Co2FeSi (space group Fm-3m), Na substituting for Co, 1 in 16 by MACE-MPA-0 (machine-learned potential) => substitution energy 3.07 eV